crystal  space group  functional  remark  highest zone-center phonon [cm-1]
Sn$_2$Ge$_3$C  #156  MACE-MPA-0 (machine-learned potential)  without LO-TO splitting  463
KLi$_2$AcBi$_2$  #164  PET-OMat-S (machine-learned potential)  without LO-TO splitting  313
Ta$_2$Mo$_5$  #139  EAM (force field)  without LO-TO splitting  233
Ta2Mo  P-3m1  MACE-MPA-0 (machine-learned potential)  without LO-TO splitting  190
HfRhCuZn  #216  PBEsol  without LO-TO splitting  183
InGeI$_3$  #63  PBEsol  without LO-TO splitting  140
TaCu$_5$  #123  EAM (force field)  without LO-TO splitting  261
CoNi$_4$Si$_{10}$  #87  SevenNet-l3i5 (machine-learned potential)  without LO-TO splitting  364